First-principles data

Ti4NbRu5 intermetallic (P4/m)
functional: GGA-PBEsol
volume: 14 Å³ per atom

GeSi3 (P-4m2), V(Ge)^× defect, supercell of 64 atoms
functional: mBJ
remark: doubtful
net spin moment of the cell: 0.000 μB

monoclinic AlNbO4 (C2/m), (100) surface, 17.4 Å film
functional: GGA-PBE
ionization potential: 7.6 eV

ReWMo2P4As4 (P1)
functional: GGA-PBE
remark: doubtful: it includes the strain energy of another functional's geometry
energy of mixing from WMoP2As2 and ReMoP2As2 in the Cm structure: -1.630 meV/atom

indium aluminum nitride (InAlN2) (R3m), Pb(Al) defect, 1 out of 7
functional: r2SCAN+D3(BJ)
largest spin moment on one atom: 0.168 μB

hafnium tungsten oxide (HfWO4) (Cmmm), (010) surface plane, t_film = 6.9 Å
functional: r²SCAN
surface energy: 1.0 J/m²

Mo4S3Se3Te2 (Pm), V(Te)^× defect (site 2 of 2), vs. pure elements, 24 atoms/cell
functional: TPSS
remark: doubtful: it includes the strain energy of another functional's geometry
defect formation energy: 1.6 eV

Ti2PdAu intermetallic (Pmm2), Ga(Au) defect, 25% Ga doping
functional: GGA-PBE
density of states within about 0.4 eV of the Fermi level: 1.091 states/eV per atom